monoclinic CoCe8S17 (#12) / DFT (r2SCAN) / formation energy -1.91 eV/atom
cubic GaCuSr (#198) / DFT (r2SCAN) / quadrupole coupling size (Cu) 26.1 MHz / highest NQR line (Cu) 13.1 MHz / field gradient Vzz (Ga) 8.83 ×10²¹ V/m² / field gradient's asymmetry (Ga) 0.00 / quadrupole coupling size (Ga) 36.5 MHz / highest NQR line (Ga) 18.3 MHz
orthorhombic Ga3Sr2Ge (#69) / DFT (r2SCAN) / elastic constant (C44) 32.4 GPa / elastic constant (C55) 56.6 GPa / elastic constant (C66) 32.7 GPa
triclinic C15H14BrNO2 (#2) / r2SCAN+rVV10 / mean Bader charge (C) 0.18 e / mean Bader charge (H) 0.09 e / mean Bader charge (O) -1.21 e / mean Bader charge (N) -1.35 e / mean Bader charge (Br) -0.11 e
rhombohedral PaCe3Li3Se8 (#166) / r2SCAN+rVV10 / energy above hull 47 meV/atom / cohesive energy 4.93 eV/atom / density 5.43 g/cm³ / formation energy with spin-orbit coupling -1.833 eV/atom
hexagonal GaCoSm3S7 (#173) / DFT (r2SCAN) / field gradient Vzz (Co) -9.81 ×10²¹ V/m² / field gradient's asymmetry (Co) 0.33 / quadrupole coupling size (Co) 99.6 MHz / highest NQR line (Co) 21.1 MHz / field gradient Vzz (Ga) -0.27 ×10²¹ V/m² / field gradient's asymmetry (Ga) 0.22
orthorhombic Cu2Mg5Y (#71) / DFT (r2SCAN) / interband ε2 (3 eV) 8.1 / interband ε2 (5 eV) 2.3
monoclinic CoZnRb3Cs3O5 (#8) / r2SCAN+U shifted to the HSE06 gap / calculated onset above band gap 0.46 eV / onset of direct absorption at 10 per μm 3.91 eV / direct absorption at 589 nm 0.00 per μm / efficiency of an ideal solar cell 0.5 μm thick by direct absorption 4.3 %
rhombohedral BiBa8As3I4 (#166) / r2SCAN+rVV10 / volume 42.5 Å³/atom
Ti6Al2P (P-62m) / DFT (r2SCAN) / formation energy -0.61 eV/atom
monoclinic Al2InBiS6 (#15) / hybrid DFT (HSE06) / calculated band gap 2.22 eV
orthorhombic CoMn2Sb (#44) / DFT (r2SCAN) / elastic constant (C11) 158 GPa / elastic constant (C12) 71.4 GPa / elastic constant (C13) 68.2 GPa / elastic constant (C22) 151 GPa / elastic constant (C23) 41.6 GPa / elastic constant (C33) 90.4 GPa